Neutral V(Sc) in cubic Sc17Co15 in Fm-3m (under scandium-rich conditions) was studied in r2SCAN, where its formation energy equals -0.32 eV. Neutral V(O) in double perovskite La2MgTiO6 (under oxygen-rich conditions) was studied in r2SCAN, where its formation energy equals 6.52 eV. Within r2SCAN, neutral V(Cd) in triclinic CdAl3PbAs5 in P1 (under cadmium-rich conditions) is found to have a formation energy of 2.74 eV. Within r2SCAN, neutral V(Dy) in orthorhombic Dy2Ru2GaSi3 in Amm2 (under dysprosium-rich conditions) is found to have a formation energy of 4.44 eV. Within r2SCAN, neutral V(N) in orthorhombic AcAl2N3 in Cmc21 (under nitrogen-rich conditions) is found to have a formation energy of 4.78 eV. Within r2SCAN+rVV10, a neutral Zn vacancy in Mg3ZnTe4 in P-43m (Zn-rich) is found to have a formation energy of 3.35 eV. Neutral V(O) in monoclinic SrLa4Al6O16 in Pm (under oxygen-rich conditions) was studied in r2SCAN, where its formation energy equals 6.46 eV. Within r2SCAN+U, neutral V(O) in orthorhombic Ba2ZnNiO5 in Amm2 (under oxygen-rich conditions) is found to have a formation energy of 0.65 eV.